Task: estimate the rigid-ion Morse (force field) result for Sr₂SiGeO₆ (No. 123) (superlattice with a 1 + 1 repeat).
Answer: Hill shear modulus 98.27 GPa, E_Hill 254.6 GPa, Poisson's ratio (Voigt–Reuss–Hill average) 0.295, polycrystalline longitudinal sound velocity 7.705 km s⁻¹, aggregate shear-wave velocity VS 4.151 km s⁻¹ and Debye temperature (elastic) 623.6 K

Task: estimate the PBEsol+DMFT result for VRh (Cmmm).
Answer: calculated band gap 0.00 eV

Q: What does PBEsol+DMFT give for Nd₂MnReGe₂ (No. 115) (superlattice with a 1 + 1 repeat) (remark: 4f levels left out)?
A: The calculated band gap is 0.00 eV.

Task: estimate the r²SCAN result for MgCo₂Zn₃SnSi (No. 156) (superlattice with a 1 + 1 repeat).
Answer: electronic density of states near the Fermi level (within about 0.4 eV) 0.392 states/eV per atom